First-principles data

Calculations on a B–Ti defect pair (B$_\text{Mg}$–Ti$_\text{Mg}$) in magnesium oxide MgO (Fm$\bar{3}$m) (charge -1, spin 1, about Cs symmetry, nucleus: Ti with 6 O at 2.08 to 2.28 Å and 1 B at 2.17 Å, part of the defect and with the most spin) with hybrid DFT (HSE06) (remark: transition-metal guests' couplings missed their lab check; the orbital term is left out, and may be large) yield a ⁴⁷Ti anisotropic hyperfine coupling b (A∥ = a + 2b) of -5.68 MHz.

With DD-PBE0 on HSE06 geometries, we obtain for a Sn–Ti defect pair (Sn$_\text{Hf}$–Ti$_\text{Hf}$) in monoclinic HfO$_2$ (charge -1, spin 1/2, about C1 symmetry, nucleus: Ti with 7 O at 2.02 to 2.28 Å, part of the defect and with the most spin) (remark: transition-metal guests' couplings missed their lab check; the orbital term is left out, and may be large) a ⁴⁷Ti anisotropic hyperfine coupling b (A∥ = a + 2b) of -17.7 MHz.

With hybrid DFT (HSE06), we obtain for O on N's site next to Ti on Al's site in wurtzite AlN (P63mc) (charge 0, spin 1, about Cs symmetry, nucleus: Ti with 3 N at 2.06 to 2.14 Å and 1 O at 2.16 Å, part of the defect and with the most spin) (remark: transition-metal guests' couplings missed their lab check; the orbital term is left out, and may be large) a ⁴⁷Ti anisotropic hyperfine coupling b (A∥ = a + 2b) of -2.69 MHz.

Calculations on Al on Ti's site next to interstitial H in rutile TiO2 (P42/mnm) (charge -1, spin 1/2, about C1 symmetry, nucleus: Ti with 6 O at 1.87 to 2.05 Å, 2.89 Å from the atom with the most spin) with PBEsol on HSE06 geometries (remark: hardly checked against measurements for such a metal; the orbital term is left out, and may be large) yield a ⁴⁷Ti anisotropic hyperfine coupling b (A∥ = a + 2b) of -1.38 MHz.

Calculations on Re on Ti's site in tetragonal SrTiO3 (I4/mcm) (charge 0, spin 3/2, about C4h symmetry, nucleus: Ti with 6 O at 1.93 to 1.96 Å, 3.92 Å from the atom with the most spin, mean of 6 alike) with hybrid DFT (HSE06) (remark: hardly checked against measurements for such a metal; some of the distortion may be the host's own; the orbital term is left out, and may be large) yield a ⁴⁷Ti anisotropic hyperfine coupling b (A∥ = a + 2b) of -0.12 MHz.

With hybrid DFT (HSE06), we obtain for Si on N's site next to Ti on Si's site in beta-Si3N4 (P63/m) (charge 0, spin 1/2, on the N site with 3 Si at a mean 1.73 Å, about Cs symmetry, nucleus: Ti with 4 N at 2.15 to 2.52 Å and 1 Si at 2.32 Å, part of the defect and with the most spin) (remark: transition-metal guests' couplings missed their lab check; the orbital term is left out, and may be large) a ⁴⁷Ti anisotropic hyperfine coupling b (A∥ = a + 2b) of 12.4 MHz.